Compound  Functional  Nearest-neighbour O_ads–Hf_surf distance [Å]  Nearest-neighbour Si_ads–Hf_surf distance [Å]  Nearest-neighbour Cl_ads–Hf_surf distance [Å]  C–H bond length in the adsorbate [Å]  C–O bond length in the adsorbate [Å]  O–Si bond length in the adsorbate [Å]
SiCl$_{2}$OCH$_{3}$* on Si-terminated HfSi(210) (cell axes b < c < a)  rev-vdW-DF2  2.26  2.62  2.70  1.10  1.45  1.76